DFT results

Within HSE06 hybrid DFT, Al on Si's site next to Sn on Si's site in diamond cubic Si (Fd-3m) (net spin 1 μB at charge 0 and 0 μB at charge -1) (remark: the pair isn't bound at some charges; from an extrapolated curve; such barriers missed their lab check, and real ones can be far lower) is found to have a classical capture barrier from the configuration-coordinate curves (electron capture at charge 0) of 0.81 eV, a Marcus capture barrier (electron capture at charge 0) of 1.25 eV, a classical capture barrier from the configuration-coordinate curves (hole capture at charge -1) of 0.02 eV and a Marcus capture barrier (hole capture at charge -1) of 0.01 eV.
Within DD-r2SCAN, arsenic replacing nitrogen adjacent to arsenic replacing nitrogen (As$_\text{N}$–As$_\text{N}$) in wurtzite GaN (net magnetization 1 μB (q = +1), 0 μB (q = 0)) (remark: from an extrapolated curve; such barriers missed their lab check, and real ones can be far lower) is found to have a classical capture barrier from the configuration-coordinate curves (hole capture at charge 0) of 0.52 eV.